First-principles data

LaAgSnTe3 in Cmcm, #63 / r²SCAN+rVV10 shifted to the HSE06 gap / long-wavelength limit of the optical refractive index n_∞ 3.60 / ion-clamped dielectric constant 12.9 / 589 nm refractive index 4.93 / Δn(λ → ∞) 0.434 / optical birefringence at 589 nm 1.175 / optical absorption edge at 1 μm⁻¹ (direct transitions only) 1.73 eV
Pd6Sn2Te in P-62m, #189 / r²SCAN / density of states at the Fermi level with spin-orbit coupling 0.33 per eV per atom